Computed values

With rev-vdW-DF2, we obtain for Al(acac) adsorbed on Mo(110) (acac: acetylacetonate) a longest intra-adsorbate Al-O bond length of 1.87 Å and an adsorbate C–O bond length of 1.41 Å.